Computed values

PBEsol gives Nb4Co3IrPb4 (P-43m) a mean atomic volume of 18.5 Å³/atom. N12 gives Nb at the Ta position (Nb_Ta) (site 2 of 2) in SrTa2V2O11 (Cm) (substituted fraction x = 1/4) (remark: doubtful: it includes the strain energy of another functional's geometry) an energy of substitution of 0.66 eV. SevenNet-l3i5 (machine-learned potential) gives the neutral Cr vacancy (V_Cr) (6-fold site) in MgCr5S8 (I-4m2) (28-atom cell, chemical potentials of the pure elements) an energy of formation of 2.79 eV. HSE06 gives a neutral Ir-on-Sb antisite (Ir_Sb) in IrBiSb (P-1) (supercell of 36 atoms) a calculated widest DOS gap near the Fermi level EF of 0.370 eV and a calculated ε(lowest unoccupied) − ε(highest occupied) of 0.370 eV. MVS predicts that Hf4SiP (P4/mcc) has a calculated bandgap of 0.00 eV. LDA predicts that Sm3YRh4 (Im-3m) has a calculated bandgap of 0.00 eV. LDA gives the neutral Sb vacancy (V_Sb) (5-fold site) in Ti2ZnSb3 (P-4m2) (supercell of 24 atoms) a mean density of states in a window of roughly ±0.4 eV centred on EF of 0.745 states/eV per atom. r2SCAN predicts that the (11-20) surface of YCuSi (P63/mmc) (8.2 Å thick layer) has a work function of 3.66 eV. OFR2 gives ZrMoWO8 (Cm) (remark: doubtful: it relaxed to a cell whose proportions differ from the given one's by over 8%) a hole effective mass (harmonic mean over directions) of 1.919 m₀ and a median optical transition energy of 6.426 eV. r2SCAN gives FrRbK2Br2Cl2 (P2/m) a crystallographic density Dx of 3.326 g/cc, an average distance from each atom to its closest neighbor of 3.298 Å, a lattice constant a of 8.285 Å, a b-axis lattice constant of 4.733 Å, a lattice constant c of 8.356 Å and a cell angle beta (conventional cell) of 109.8 deg. SevenNet-0 (machine-learned potential) gives Nb9AlB17 (C2/m) (long dopant–dopant distance) an E_int of the pair (< 0 for attraction) of -0.661 eV. In experiments on undoped HgSe (F-43m), the band gap is 0.0 eV (zero-gap material). HSE06 predicts that Ge at the Hg position (Ge_Hg) in tiemannite (HgSe) (substituted fraction x = 1/16) has a calculated widest DOS gap near the Fermi level EF of 0.517 eV and a calculated ε(lowest unoccupied) − ε(highest occupied) of 0.517 eV. r2SCAN predicts that the neutral Co vacancy (V_Co) in RuIrCo (I4mm) (supercell of 27 atoms) has a mean density of states in a window of roughly ±0.4 eV centred on EF of 1.061 states/eV per atom, a spin polarisation of the electronic states near the Fermi level of -11.68 % and a highest spin moment of any atom of 1.906 Bohr magnetons. HSE06 gives Ga2SnTe (I-42d) a calculated widest DOS gap near the Fermi level EF of 0.684 eV and a calculated ε(lowest unoccupied) − ε(highest occupied) of 0.684 eV. LDA gives the (11-20) surface of Zr2N2Te (P63/mmc) (5.5 Å thick layer) an electron affinity of 4.90 eV. HISS predicts that a two-dimensional crystal of In2ZrI6 (R-3) (1-layer) has a calculated lowest direct bandgap of 2.272 eV.